oxygen vacancy with an added fluorine atom near the interface of orthorhombic Hf0.5Zr0.5O2(100) deposited on amorphous SiO2, depth in a-SiO2 = 5.7 Å, relative to interface 1 | HSE (remark: one site in one model) | spin-only total magnetic moment of the supercell, charge state 0: 1 Bohr magnetons | shortest bond length of the F atom, to Si, charge state 0: 1.577 Å | IAO-based partial atomic charge on F at total charge 0: -0.54 e | largest Hirshfeld-projected spin on any one atom, an Si atom, charge state 0: 0.67 Bohr magnetons
(21-31) twin boundary in hcp ruthenium containing zinc impurities, on Ru sites, solute coverage 1.07 atoms/nm² | r²SCAN + Landauer transport (remark: this method missed its lab check on pure metals' clean boundaries; may not be converged) | additional specific resistance due to the solute: 0.049 fΩ m² | RA product: 0.816 fΩ m² | mean electron reflection probability: 55.3 % | area-normalized Landauer conductance: 0.6779 ×10¹⁵ S/m²
polar orthorhombic (Pca21) Hf0.5Zr0.5O2 with Se on 6.25% of the anion sites, relaxed lattice parameters and positions (zero stress), one Hf16Zr16O60Se4 SQS, no configurational averaging | r²SCAN (remark: not checked against measurements) | calculated electronic band gap (counting any defect levels): 2.2 eV
P vacancy near the HfO2/In-terminated InP(001) interface, 4.9 Å into the InP from interface 2, the lower cation-terminated (001) face of InP against HfO2, at a site bonded to 4 In | HSE (remark: one site in one model; one charge is only metastable; this method missed its lab check) | vertical transition level relative to the valence band maximum of InP, q = -1 → -2: 1.89 eV | reorganisation energy released in charge state -2 after vertical charge transition from -1: 0.23 eV | vertical transition level relative to the valence band maximum of InP, q = -2 → -1: 1.44 eV | reorganisation energy released in charge state -1 after vertical charge transition from -2: 0.22 eV | mass-weighted displacement ΔQ between charge states -1 and -2: 4.0 amu^½ Å
cluster of 4 gold atoms on adsorbate-free CoSi2(111) whose surface is a Si-Co-Si trilayer, adsorption only, no surface reaction | RPBE (remark: the same calculation in r2SCAN+rVV10 missed its lab check) | energy of the heaped or upright form relative to the flat-lying form: -0.04 eV
4H-SiC (P63mc), S on C's site next to interstitial N, on the hexagonal site of C, net spin 0 μB at charge +1 and 1 μB at charge 0, in a metastable form at charge 0 | HSE (remark: one charge is never the lowest (negative U)) | mass-weighted displacement ΔQ between charge states +1 and 0: 1.22 amu^½ Å | maximum atomic displacement between charge states +1 and 0: 0.19 Å
c-boron arsenide, interstitial H, net spin moment: 1 μB for charge 0, 0 μB for charge -1, metastable defect configuration for charge 0 | DD-r²SCAN (remark: such values missed their lab check) | ΔE_rel at q = 0, initial geometry q = -1: 0.22 eV | electron–phonon coupling strength (Huang–Rhys factor) in charge state 0, from the geometry of charge state -1: 7.9 | 1D effective phonon energy ħΩ, charge 0, 0/-1 CCD: 28 meV | ΔE_rel at q = -1, initial geometry q = 0: 0.46 eV | electron–phonon coupling strength (Huang–Rhys factor) in charge state -1, from the geometry of charge state 0: 13 | 1D effective phonon energy ħΩ, charge -1, 0/-1 CCD: 35 meV
LaF3(0001) slab, ligand transfer F* + B(OCH3)3 → OCH3* + BF(OCH3)2, which hands OCH3 to a top La atom (originally bonded to 9 F), A = 1.33 nm² per surface cell | r²SCAN+rVV10 (remark: other bonds change too) | O-La distance of the newly formed bond in the product: 2.60 Å